crystal; symmetry; system; lab value; theory; remark; result
ordered In0.5Ga0.5S; P3m1; -; -; MACE-MPA-0+D3(BJ) (machine-learned potential); -; compression modulus 30 GPa
Al2In2Sb3N; Cmm2; -; -; TPSS; doubtful: this method may have relaxed the cell to another structure than the given one; mean density of states in a window of roughly ±0.4 eV centred on E_F 0.268 states/eV per atom
AlN; Fm-3m; (001) surface, 18.2 Å film; AlN (P63mc): ionisation energy = 9.5 eV (air-exposed epitaxial film, unchanged after sputter and anneal, synchrotron ARUPS); LDA; -; ionization potential 5.0 eV
Zr4AlPb; P-6m2; Hf atom occupying a Zr lattice site (HfZr) (next to 2 Al, 3 Pb and 6 Zr), site fraction 1/24; -; PBE; doubtful: it includes the strain energy of another functional's geometry; ΔE_sub 0.3 eV
Li2CdSnGe2; R3m; -; -; PBEsol; -; mean density of states in a window of roughly ±0.4 eV centred on E_F 0.184 states/eV per atom
CuPt-ordered InAs0.5Sb0.5; -; -; -; PBEsol; -; "a 4.458 angstrom; cell length c 21.87 angstrom; density ρ 5.642 g/cm³; average nearest-neighbour interatomic distance 2.685 angstrom; minimum distance between any two atoms 2.635 angstrom"
TaMoSe4; Cm; -; -; PET-MAD-S 1.6 (machine-learned potential); doubtful: it includes the strain energy of another functional's geometry; E_f -0.8 eV atom⁻¹
2H-WSe2; P6_3/mmc; neutral H interstitial (H_i), Se-rich limit, 24-atom supercell; -; PBE+D3(BJ); -; formation enthalpy 1.1 eV